Calculated properties

intermetallic ScPdPt<sub>6</sub> (P4/mmm)
functional: r2SCAN meta-GGA
unscreened plasma energy of free electrons: 5.23 eV
least unscreened plasma energy over polarisations: 4.39 eV
plasmonic quality −ε1/ε2 at 633 nm: 0.21
sunlight absorbed by an opaque piece: 30 %
daylight through a 10 nm film: 16 %
width of hyperbolic range: 0.00 eV

CaLaAl2Si2 (P-3m1)
functional: r2SCAN meta-GGA
states at the Fermi level per eV per atom of its element (Ca 3d): 0.56
states at the Fermi level per eV per atom of its element (La 5d): 0.77
states at the Fermi level per eV per atom of its element (La 4f): 0.096
states at the Fermi level per eV per atom of its element (Al 3p): 0.25
states at the Fermi level per eV per atom of its element (Si 3p): 0.15

calcium tin telluride (CaSn<sub>2</sub>Te<sub>3</sub>) (P-3m1)
functional: r2SCAN+rVV10
electron mass (in the ab plane): 0.21 m_e
electron mass (along c): 0.85 m_e

sodium calcium niobium oxide (Na<sub>3</sub>Ca<sub>2</sub>NbO<sub>6</sub>) (Fddd)
functional: r2SCAN meta-GGA
distance to the next valence band: 0.00 eV

rubidium lithium plutonium oxide (Rb<sub>4</sub>LiPu<sub>3</sub>O<sub>12</sub>) (Fmm2)
functional: HSE06 hybrid DFT
calculated band gap: 2.30 eV

CuGeF5 (Immm)
functional: r2SCAN meta-GGA
mean Bader charge (Cu): 0.93 e
mean Bader charge (Ge): 2.77 e
mean Bader charge (F): -0.74 e

intermetallic Ca<sub>4</sub>ScPd<sub>5</sub> (P4/mmm)
functional: r2SCAN meta-GGA
states at the Fermi level: 0.41 per eV per atom

La2MgIrO6 (R-3)
functional: r2SCAN meta-GGA
net magnetic moment: 0.10 μB per atom

Pb4La2O7 (P-1)
functional: r2SCAN+rVV10
bulk over shear modulus: 1.93
longitudinal sound speed: 2.65 km/s
transverse sound speed: 1.47 km/s
mean sound speed: 1.63 km/s
Debye temperature: 181 K
minimum lattice thermal conductivity: 0.43 W/(m K)

intermetallic SrAu<sub>2</sub>Al<sub>2</sub> (P4/nmm)
functional: r2SCAN meta-GGA
formation energy: -0.69 eV per atom

Y2In3 (Cmce)
functional: r2SCAN meta-GGA
wavelength (dip in reflectance): 610 nm
reflectance (dip in reflectance): 49 %

Sr2RhIrO6 (C2/m), 193Ir Mössbauer spectrum
functional: r2SCAN meta-GGA
isomer shift against Ir metal (Ir): -0.48 mm/s

potassium indium sulfide (KIn<sub>5</sub>S<sub>8</sub>) (C2/m)
functional: r2SCAN meta-GGA
mean Bader basin volume (K): 23.5 Å³
mean Bader basin volume (In): 15.9 Å³
mean Bader basin volume (S): 29.1 Å³

TlPbMnCl5 (C2/c)
functional: HSE06 hybrid DFT
calculated band gap: 4.59 eV

intermetallic Au<sub>5</sub>In (C2/m)
functional: r2SCAN meta-GGA
field gradient Vzz (In): -2.15 ×10²¹ V/m²
field gradient's asymmetry (In): 0.08
quadrupole coupling size (In): 40.1 MHz
highest NQR line (In): 6.67 MHz

intermetallic Sr<sub>2</sub>PdAg<sub>3</sub>Ga<sub>4</sub> (P-4m2)
functional: r2SCAN meta-GGA
volume: 21.4 Å³ per atom

AcGaWO6 (P312, No. 149)
functional: r2SCAN meta-GGA
mean Bader charge (Ga): 2.03 e
mean Bader charge (Ac): 2.44 e
mean Bader charge (W): 3.16 e
mean Bader charge (O): -1.27 e

GaV2O5 (P-1)
functional: r2SCAN+U
bulk modulus: 210 GPa

thallium chromium plutonium telluride (Tl<sub>3</sub>Cr<sub>2</sub>PuTe<sub>6</sub>) (C2/m)
functional: r2SCAN+rVV10
calculated band gap with spin-orbit coupling: 0.00 eV

Ca<sub>2</sub>GeSiN<sub>4</sub> (I-4)
functional: r2SCAN meta-GGA
r2SCAN gap without the coupling: 4.31 eV

lanthanum palladium silicide (La<sub>3</sub>PdSi<sub>3</sub>) (Imm2)
functional: r2SCAN meta-GGA
mean Bader charge (La): 1.38 e
mean Bader charge (Pd): -1.13 e
mean Bader charge (Si): -1.00 e

intermetallic Cu<sub>3</sub>Zn<sub>2</sub> (C2/m)
functional: r2SCAN meta-GGA
width of hyperbolic range: 0.00 eV
mean interband ε2 from 800 to 2500 nm: 16

SrCa2Ag2 (I4/mmm)
functional: r2SCAN meta-GGA
plasma frequency: 3.72 eV
rms Fermi velocity: 5.23 ×10⁵ m/s
resistivity times mean free path: 19.5 ×10⁻¹⁶ Ω m²
lowest plasma frequency: 3.51 eV
highest plasma frequency: 4.11 eV
resistivity times mean free path along best axis: 17.1 ×10⁻¹⁶ Ω m²

LaRuPtGa2 (P4/nmm, No. 129)
functional: r2SCAN meta-GGA
permittivity at 633 nm (ε1): -3.2
permittivity at 633 nm (ε2): 20